Simulation summary

When MnCdSe2 in P3m1 is calculated with DFT (PBE), the magnetic moment is 1.25 Bohr magnetons per atom. We ran r2SCAN meta-GGA on Ca3RhCrO6 in R-3c and found that its magnetic moment is 0.00 Bohr magnetons per atom. When VScSe2Te2 in P-6m2 is calculated with rVV10, the magnetic moment is 0.19 Bohr magnetons per atom. When CdFeTe2 in P-4m2 (+2% biaxial strain in the (001) plane) is calculated with DFT (PBEsol), the magnetic moment is 0.00 Bohr magnetons per atom. We ran DFT (PBEsol) on VRuBi2O6 in P4/mmm (under an applied pressure of 12 GPa) and found that its magnetic moment is 0.06 Bohr magnetons per atom. We ran DFT (PBE) on CdFeO2 in P4/mmm and found that its magnetic moment is 1.01 Bohr magnetons per atom. When Al8Mn2Ge in P2_1/c is calculated with DFT (PBE), the magnetic moment is 0.00 Bohr magnetons per atom. We ran LAK on Co2V in P-3m1 and found that its magnetic moment is 0.97 Bohr magnetons per atom. When MnLi2F4 in Cmmm ((001) plane strained biaxially by -2%) is calculated with DFT (PBEsol), the magnetic moment is 0.71 Bohr magnetons per atom. When MnCoPdNi in Pmmm (-2% biaxial strain in the (100) plane) is calculated with DFT (PBE), the magnetic moment is 1.53 Bohr magnetons per atom. We ran DFT (PBE) on MnPtGa in F-43m (remark: not the ground state) and found that its magnetic moment is 1.22 Bohr magnetons per atom. Experiment gives it a saturation moment per atom of 1.06 μB (C1_b half-Heusler). We ran DFT (PBEsol) on Mn3O4 in Fdd2 and found that its magnetic moment is 0.00 Bohr magnetons per atom. Experiment gives Mn3O4 (I41/amd) a saturation moment per atom of 0.267 μB (in a field of 10 kOe).